According to r2SCAN, cleavage along the (111) plane of BeTe (F-43m) (interlayer spacing 2.45 Å at the cut, Be termination on one face and Te on the other) (remark: may depend on the slab's thickness) has a maximum local magnetic moment at large rigid separation of 0.15 μB.
According to RPBE on rescaled r2SCAN geometries, a free-standing 0.6 nm diameter [110] nanowire of HfN (Fm-3m) (8 atoms per repeat, as Hf4N4) has a largest local magnetic moment on any atom of 0.47 μB, a minimum local magnetic moment (negative if antiparallel to the largest) of -0.40 μB and a net magnetic moment per 8-atom cell (sum of atomic moments) of 0.48 μB.